Calculated properties

compound & space group & case & method & remark & result \\
\hline
PbGe$_{7}$ & No. 25 & +4.5% shear strain between [100] and [010] & PET-OMat-S (machine-learned potential) & - & strain energy per atom 3.718 meV/atom; tangential stress 0.998 GPa \\
hexagonal ErSi$_{2}$ & - & +2% uniaxial strain along [0001] & MACE-MPA-0 (machine-learned potential) & - & strain energy per atom 2.842 meV/atom; applied uniaxial stress (σ > 0 for tension) 2.406 GPa \\
ferroelectric NaNO$_{2}$ & - & -0.8% uniaxial strain along [001] & PBEsol & - & strain energy per atom 0.279 meV/atom; applied uniaxial stress (σ > 0 for tension) -0.511 GPa \\
Co$_{2}$Ag$_{2}$Al$_{3}$ & No. 8 & +1% uniaxial strain along [001] & PET-OMat-S (machine-learned potential) & - & strain energy per atom 0.434 meV/atom; applied uniaxial stress (σ > 0 for tension) 0.919 GPa \\
ZnTiO$_{3}$ & No. 33 & +1.5% biaxial strain in the (001) plane & PET-OMat-S+D3(BJ) (machine-learned potential) & - & strain energy per atom 3.950 meV/atom; avg. in-plane stress (+ = tension) 3.905 GPa \\
monoclinic InSe & C2/m & +2.25% biaxial strain in the (010) plane & LDA & - & strain energy per atom 6.326 meV/atom; avg. in-plane stress (+ = tension) 2.005 GPa \\
InSb & - & +3% biaxial strain in the (001) plane & r2SCAN & - & strain energy per atom 11.03 meV/atom; avg. in-plane stress (+ = tension) 1.647 GPa \\
In2GaAlO6 & P-6m2 & +0.5% biaxial strain in the (0001) plane & PBE & - & strain energy per atom 0.442 meV/atom; avg. in-plane stress (+ = tension) 1.427 GPa \\
Pb$_{3}$CdTe$_{4}$ & No. 74 & -0.8% biaxial strain in the (100) plane & r2SCAN & - & strain energy per atom 1.775 meV/atom; avg. in-plane stress (+ = tension) -1.009 GPa \\
MnFe$_{3}$ & No. 12 & +1.5% uniaxial strain along [100] & MACE-MPA-0 (machine-learned potential) & - & strain energy per atom 1.770 meV/atom; applied uniaxial stress (σ > 0 for tension) 3.353 GPa \\
SiGe$_{5}$N$_{8}$ & No. 6 & +1.5% biaxial strain in the (001) plane & PET-OMat-S (machine-learned potential) & - & strain energy per atom 5.726 meV/atom; avg. in-plane stress (+ = tension) 4.938 GPa \\
RbAuSe & No. 63 & +3% shear strain between [001] and [010] & PBE & - & strain energy per atom 0.739 meV/atom; tangential stress 0.221 GPa \\
LiGaSe$_{2}$ & No. 160 & +2.4% shear strain between [1-100] and [0001] & PBE & - & strain energy per atom 0.440 meV/atom; tangential stress 0.233 GPa \\
HfTi$_{2}$VO$_{8}$ & No. 115 & +3.6% biaxial strain in the (001) plane & PBEsol & doubtful & strain energy per atom 27.48 meV/atom \\
Pt$_{2}$SSe$_{3}$ & No. 10 & -3% uniaxial strain along [010] & PBE+D3(BJ) & - & strain energy per atom 7.404 meV/atom; applied uniaxial stress (σ > 0 for tension) -4.048 GPa \\
HfSnS4 & P-3m1 & -0.5% uniaxial strain along [11-20] & PET-OMat-S+D3(BJ) (machine-learned potential) & - & strain energy per atom 0.213 meV/atom; applied uniaxial stress (σ > 0 for tension) -0.636 GPa \\
MgZn$_{3}$O$_{4}$ & No. 121 & +1.2% biaxial strain in the (001) plane & AM05 & - & strain energy per atom 1.119 meV/atom; avg. in-plane stress (+ = tension) 1.053 GPa \\
MgZnSiGeO$_{6}$ & No. 146 & +1% uniaxial strain along [0001], other dimensions held & PBE & - & strain energy per atom 0.763 meV/atom; applied uniaxial stress (σ > 0 for tension) 2.729 GPa \\
YBi$_{2}$O$_{4}$Cl & No. 123 & +0.75% uniaxial strain along [001] & PET-MAD-S 1.6 (machine-learned potential) & - & strain energy per atom 0.229 meV/atom; applied uniaxial stress (σ > 0 for tension) 0.578 GPa \\
thortveitite (Sc$_{2}$Si$_{2}$O$_{7}$) & No. 12 & -2% biaxial strain in the (001) plane & rigid-ion Morse (force field) & - & strain energy per atom 7.256 meV/atom; avg. in-plane stress (+ = tension) -5.134 GPa \\
Pb$_{3}$Ti$_{2}$SnO$_{9}$ & No. 8 & -1% uniaxial strain along [001] & BLYP & - & strain energy per atom 0.365 meV/atom; applied uniaxial stress (σ > 0 for tension) -0.755 GPa \\
OsSnO & No. 31 & +1.2% biaxial strain in the (001) plane & MACE-MPA-0+D3(BJ) (machine-learned potential) & - & strain energy per atom 2.247 meV/atom; avg. in-plane stress (+ = tension) 1.958 GPa \\
α-Ga$_{2}$O$_{3}$ & No. 167 & -1.5% biaxial strain in the (11-20) plane, other dimensions held & GFN1-xTB (tight binding) & - & strain energy per atom 4.704 meV/atom; avg. in-plane stress (+ = tension) -5.032 GPa \\
Ti2SiGe & Pmmm & +1% biaxial strain in the (001) plane & LDA & doubtful & strain energy per atom 2.161 meV/atom \\